{"compound": "monoclinic CeBaCl₄", "space_group": "C2/c, monoclinic", "method": "r2SCAN+U", "⟨q_Bader⟩(Ba) [e]": 1.63, "⟨q_Bader⟩(Ce) [e]": 1.55, "⟨q_Bader⟩(Cl) [e]": -0.80}
{"compound": "RbK(OH)Cl", "space_group": "P21/m", "method": "DFT-HSE06", "calculated Eg (direct) [eV]": 5.43, "calculated band gap with SOC [eV]": 5.41}
{"compound": "monoclinic SnCd₂K₂Te₄", "space_group": "C2/m, monoclinic", "method": "r2SCAN+SOC", "VB spin splitting [meV]": 0.00, "coefficient α of the SOC-induced valence-band spin splitting [eV Å]": 0.00, "SOC-induced conduction-band spin splitting [meV]": 0.00, "spin-splitting coefficient α for conduction electrons [eV Å]": 0.00}
{"compound": "tetragonal Ga₆Ag", "space_group": "P4/mmm, tetragonal", "method": "DFT-r2SCAN", "formation enthalpy [eV atom⁻¹]": 0.1}
{"compound": "tetragonal BiY₂", "space_group": "P4/nmm, tetragonal", "method": "r2SCAN+rVV10", "⟨q_Bader⟩(Bi) [e]": -2.05}
{"compound": "Sr2GaSbSe5", "space_group": "Cmc21", "method": "r2SCAN+rVV10 shifted to the HSE06 gap", "calculated excess of the optical onset over the energy gap [eV]": 0.65, "direct-transition absorption onset at α = 10 × 10⁴ cm⁻¹ [eV]": 2.68, "direct contribution to the absorption coefficient at 589 nm [per μm]": 1.6, "ideal solar conversion efficiency of a 0.5 micron thick PV cell without phonon-assisted absorption [%]": 14.9}
{"compound": "hexagonal CuNi₆V", "space_group": "P6̄m2, hexagonal", "method": "DFT-r2SCAN", "N(EF) [per eV per atom]": 0.80}
{"compound": "cubic Tl₁₈Na₁₅K₆H", "space_group": "Pm3̄, cubic", "method": "DFT-r2SCAN", "shortest Tl–H bond length [angstrom]": 2.40, "shortest Na–Tl bond length [angstrom]": 3.17, "shortest K–Tl bond length [angstrom]": 3.68}
{"compound": "trigonal PdHg₂Cs₃F₉", "space_group": "P3̄m1, trigonal", "method": "DFT-r2SCAN", "magnetic moment per atom [Bohr magnetons per atom]": 0.0}
{"compound": "monoclinic Rh₂MnCa₂", "space_group": "C2/c, monoclinic", "method": "DFT-r2SCAN", "V/N [Å³ per atom]": 21}
{"compound": "inverse Heusler AlNiFe₂", "method": "DFT-r2SCAN", "logarithmic derivative of the magnetic moment with respect to volume": 0.57, "modulus of hydrostatic compression [GPa]": 181}
{"compound": "monoclinic TiMnO₃", "space_group": "C2/m, monoclinic", "measured": "TiMnO3 (I, R-3): ordered moment 4.55 μB (for Mn, neutron diffraction)", "method": "r2SCAN+U", "largest local spin moment inside an integration sphere [μ_B]": 4.19}